First-principles data

[PBE] orthorhombic B2Al2P3As (space group Amm2, No. 38): E_form = -0.20 eV per atom
[r2SCAN] rhombohedral In4CdAs4Te (space group R3m, No. 160): E_form = -0.40 eV per atom
[PBE+D3(BJ)] tetragonal BiAuCs2Br6 (space group P4/mmm, No. 123) (remark: doubtful: it includes the strain energy of another functional's geometry): E_form = -1.19 eV per atom
[WC] RuCo2NiSi4 (space group R-3m) (remark: doubtful: it includes the strain energy of another functional's geometry): E_form = -0.48 eV per atom